Computed values

Formula & Case & Theory & C$_{Q}$(¹⁴N) [MHz] & net unpaired spin inside the atomic Voronoi polyhedron [electrons] \\
\hline
wurtzite AlN & complex formed by substitutional Sc on the Al site and substitutional Li on the Al site, charge -1, spin 1/2, about Cs symmetry, nucleus: N with 3 Al at 1.84 to 1.89 Å, 1 Li at 1.98 Å and 1 Sc at 2.78 Å, 3.35 Å from the atom with the most spin & r2SCAN on HSE06 geometries & 1.05 & 0.030 \\